{"formula": "the gas-phase dissociative ionization e⁻ + WBr3 → WBr2⁺ + Br + 2 e⁻", "xc": "r2SCAN-D4//ωB97X-D3(BJ)", "remark": "not checked against measurements", "thermochemical threshold at 0 K [eV]": 11.65}
{"formula": "(2×1) phase of H on Si(100) with all dimers doubly occupied (one H per dimer atom)", "case": "ordered monolayer of the alkene C13H24 (Si-H* + R-CH=CH2 → Si-CH2CH2R*, R = undec-10-enyl), surface density 3.38 molecules per nm², 2 in each cell", "xc": "rev-vdW-DF2", "remark": "this kind of calculation missed its lab check; such changes were mostly too negative", "ΔΦ (vacuum level shift, no band bending) [eV]": -0.54}